PbxZn1−xS (x = 0.636) in #225, random solid solution / r2SCAN+rVV10 (remark: The cell didn't keep the structure that is given, since its atoms moved up to 1.4 Å from their sites, so its values are those of a distorted form) / heat of mixing: 25.6 meV/atom / Ω (regular solution model): 0.221 eV per shared site / ρ_calc: 6.49 g/cc / excess volume relative to Vegard's law: 8.7 %
Ti0.625V0.375O2 in Pbca, random alloy / DFT (r2SCAN) / heat of mixing: 12.1 meV/atom / Ω (regular solution model): 0.155 eV per shared site / net spin magnetic moment per atom: 0.12 μB per atom / ρ_calc: 4.25 g/cc / excess volume relative to Vegard's law: 0.3 %
AlxSc1−xF3 (x = 0.25) in #167, random solid solution / DFT (r2SCAN) / heat of mixing: 12.1 meV/atom / Ω (regular solution model): 0.258 eV per shared site / ρ_calc: 2.93 g/cc / excess volume relative to Vegard's law: -5.2 %
Sn(Se1−xTex)2 (x = 0.1295) in #164, random solid solution / r2SCAN+rVV10 / heat of mixing: 8.1 meV/atom / Ω (regular solution model): 0.108 eV per shared site / ρ_calc: 5.87 g/cc / excess volume relative to Vegard's law: 0.8 %
Cu2CdSi0.5Ge0.5S4 in #31, random solid solution / DFT (r2SCAN) / heat of mixing: 0.8 meV/atom / Ω (regular solution model): 0.025 eV per shared site / ρ_calc: 4.46 g/cc / excess volume relative to Vegard's law: 0.0 %
GaxIn1−xSb (x = 0.378) in #216, random solid solution / r2SCAN+rVV10 / heat of mixing: 12.2 meV/atom / Ω (regular solution model): 0.104 eV per shared site / ρ_calc: 5.66 g/cc / excess volume relative to Vegard's law: -0.1 %
Cr3.75Ta1.25Si3 in #140, random solid solution / DFT (r2SCAN) / heat of mixing: 49.1 meV/atom / Ω (regular solution model): 0.419 eV per shared site / ρ_calc: 7.84 g/cc / excess volume relative to Vegard's law: 2.6 %
Nb2Al0.75In0.25C in #194, random solid solution / DFT (r2SCAN) / heat of mixing: 8.3 meV/atom / Ω (regular solution model): 0.178 eV per shared site / ρ_calc: 6.89 g/cc / excess volume relative to Vegard's law: 0.1 %
Y2Mo1.5Ti0.5O7 in #227, random solid solution / r2SCAN+U (remark: The cell didn't keep the structure that is given, since the atoms of one kind of site moved 0.10 Å together, so its values are those of a distorted form) / heat of mixing: 4.6 meV/atom / Ω (regular solution model): 0.135 eV per shared site / net spin magnetic moment per atom: 0.27 μB per atom / ρ_calc: 5.65 g/cc / excess volume relative to Vegard's law: 0.0 %
GexSn1−xS (x = 0.375) in #62, random solid solution / r2SCAN+rVV10 / heat of mixing: 6.1 meV/atom / Ω (regular solution model): 0.052 eV per shared site / ρ_calc: 4.75 g/cc / excess volume relative to Vegard's law: 0.6 %
SnxHf1−xSe2 (x = 0.111) in #164, random solid solution / r2SCAN+rVV10 / heat of mixing: 16.6 meV/atom / Ω (regular solution model): 0.505 eV per shared site / ρ_calc: 7.17 g/cc / excess volume relative to Vegard's law: 0.5 %
BaAgBi1−xPx (x = 0.767) in #194, random solid solution / r2SCAN+rVV10 / heat of mixing: 22.4 meV/atom / Ω (regular solution model): 0.375 eV per shared site / ρ_calc: 6.43 g/cc / excess volume relative to Vegard's law: 0.4 %
Ti0.233Zr0.767C in Fm-3m, random alloy / DFT (r2SCAN) / heat of mixing: 53.7 meV/atom / Ω (regular solution model): 0.600 eV per shared site / ρ_calc: 6.22 g/cc / excess volume relative to Vegard's law: 0.8 %
Ba3V1.5P0.5O8 in R-3m, random alloy / DFT (r2SCAN) / heat of mixing: 1.1 meV/atom / Ω (regular solution model): 0.039 eV per shared site / ρ_calc: 5.17 g/cc / excess volume relative to Vegard's law: 0.0 %
Sr3V0.5Ti1.5O7 in I4/mmm, random alloy / r2SCAN+U / heat of mixing: -3.1 meV/atom / Ω (regular solution model): -0.100 eV per shared site / ρ_calc: 5.08 g/cc / excess volume relative to Vegard's law: 0.0 %
(BixIr1−x)2Te3 (x = 0.625) in #166, random solid solution / r2SCAN+rVV10 / heat of mixing: 17.9 meV/atom / Ω (regular solution model): 0.191 eV per shared site / net spin magnetic moment per atom: 0.00 μB per atom / ρ_calc: 8.50 g/cc / excess volume relative to Vegard's law: 2.4 %
Au1−xFex (x = 0.25) in #229, random solid solution / DFT (r2SCAN) (remark: The cell didn't keep the structure that is given, since it was strained by 20%, so its values are those of a distorted form) / heat of mixing: 49.2 meV/atom / Ω (regular solution model): 0.263 eV per shared site / net spin magnetic moment per atom: 0.80 μB per atom / ρ_calc: 16.31 g/cc / excess volume relative to Vegard's law: 12.1 %
VNbO5 in #15, random solid solution / DFT (r2SCAN) / heat of mixing: 14.6 meV/atom / Ω (regular solution model): 0.205 eV per shared site / ρ_calc: 4.75 g/cc / excess volume relative to Vegard's law: 0.7 %
HfxZr1−xSe2 (x = 0.889) in #164, random solid solution / r2SCAN+rVV10 / heat of mixing: 0.2 meV/atom / Ω (regular solution model): 0.005 eV per shared site / ρ_calc: 7.16 g/cc / excess volume relative to Vegard's law: 0.0 %
CaSn0.875Zr0.125O3 in Pnma, random alloy / DFT (r2SCAN) / heat of mixing: -1.6 meV/atom / Ω (regular solution model): -0.071 eV per shared site / ρ_calc: 5.43 g/cc / excess volume relative to Vegard's law: 0.0 %
Al3.75Ni0.25C3 in #166, random solid solution / DFT (r2SCAN) / heat of mixing: 51.0 meV/atom / Ω (regular solution model): 1.523 eV per shared site / net spin magnetic moment per atom: 0.07 μB per atom / ρ_calc: 3.15 g/cc / excess volume relative to Vegard's law: 0.7 %
Fe0.5La0.5Pd3 in Pm-3m, random alloy / DFT (r2SCAN) / heat of mixing: 53.1 meV/atom / Ω (regular solution model): 0.849 eV per shared site / net spin magnetic moment per atom: 0.54 μB per atom / ρ_calc: 10.47 g/cc / excess volume relative to Vegard's law: 0.9 %
SrxBa1−xO2 (x = 0.114) in #139, random solid solution / DFT (r2SCAN) / heat of mixing: 4.8 meV/atom / Ω (regular solution model): 0.141 eV per shared site / ρ_calc: 5.55 g/cc / excess volume relative to Vegard's law: 0.4 %
LuV0.125Ni0.875O3 in Pnma, random alloy / r2SCAN+U / heat of mixing: -45.5 meV/atom / Ω (regular solution model): -2.081 eV per shared site / net spin magnetic moment per atom: 0.22 μB per atom / ρ_calc: 8.92 g/cc / excess volume relative to Vegard's law: 0.8 %